DFT results

Task: estimate the GGA-PBEsol result for substitutional Zr on the Ga site (ZrGa) in GaInO₄Zn (space group R3m) (ordered model, q = +1) (remark: its small supercell probably lowers the symmetry).
Answer: on-site spring constant k_min of zirconium in the most compliant direction 22.4 eV/Å², intermediate principal on-site spring constant k_mid of zirconium 30.3 eV/Å² and on-site spring constant k_max of zirconium in the direction of greatest stiffness 30.3 eV/Å²

Task: estimate the r²SCAN result for substitutional Zr on the C site (ZrC) in 4H-CSi (polytype 4H, site C(k), defect charge +2, Zr off-site after relaxation).
Answer: on-site spring constant k_min of zirconium in the most compliant direction 11.0 eV/Å², intermediate principal on-site spring constant k_mid of zirconium 21.5 eV/Å² and on-site spring constant k_max of zirconium in the direction of greatest stiffness 38.6 eV/Å²